When a slab cut parallel to the (001) plane of CuAg (about 9 Å thick, with indium in place of the outermost silver) is calculated with PBEsol, the average nearest-neighbor distance ⟨dNN⟩ is 2.566 Å, the geometric thickness (center to center of the outermost atoms) is 7.426 Å and the distance from a substituent to the closest unsubstituted atom of the slab is 2.677 Å.

When a two-dimensional crystal of MoSeTe [P-3m1] (number of layers: 3) is calculated with PBE+D3(BJ), the average nearest-neighbor distance ⟨dNN⟩ is 2.598 Å, the geometric thickness (center to center of the outermost atoms) is 16.77 Å and the average interlayer spacing is 6.633 Å.